DFT results

At the r2SCAN+rVV10 level, a C49 ZrSi2(021)/tetragonal Sn(100) stack shows a work of separation of 1.36 J/m^2, a minimum atom–atom distance between film and substrate of 2.63 Å and a contact potential of 0.84 eV.

At the r2SCAN+rVV10 level, the Pd(001)/Mo-terminated Mo2B(001) (CuAl2 type) interface shows a work of separation of 5.44 J/m^2, an effective work of adhesion min(W_sep, 2γ_metal) of 4.20 J/m^2, a Young–Dupré contact angle of 0 degrees and an equilibrium interfacial distance d0 of 2.16 Å.

According to r2SCAN+rVV10, a cubic Mg2Ge(111)/monoclinic InGa3N4(010) [wurtzite (11-20)] stack has a work of separation of 1.67 J/m^2, a minimum atom–atom distance between film and substrate of 2.02 Å and an interfacial dipole of -1.12 eV.

At the r2SCAN+rVV10 level, a NaCl-type GdSb(100)/fcc Cu(111) stack shows a work of separation of 1.93 J/m^2, a minimum atom–atom distance between film and substrate of 2.62 Å and a contact potential of -0.83 eV.

At the r2SCAN+rVV10 level, a full-Heusler Co2MnGe(111)/hexagonal Tc(0001) stack shows a work of separation of 4.70 J/m^2, a minimum atom–atom distance between film and substrate of 2.34 Å and a contact potential of -0.51 eV.

At the r2SCAN+rVV10 level, an orthorhombic Ta3S2(010)/L-Mg2NF(101) stack (remark: this method failed a lab check: work of separation) shows a work of separation of 0.40 J/m^2.

At the r2SCAN+rVV10 level, a monoclinic HfSe3(001)/monoclinic SrNb2O6(010) stack shows a work of separation of 0.35 J/m^2, a minimum atom–atom distance between film and substrate of 3.09 Å and an interfacial dipole of -0.09 eV.

According to r2SCAN+rVV10, a cubic CoSi(110)/cubic Ni3Ge(110) stack has a work of separation of 4.39 J/m^2, a minimum atom–atom distance between film and substrate of 2.22 Å and a contact potential of 0.66 eV.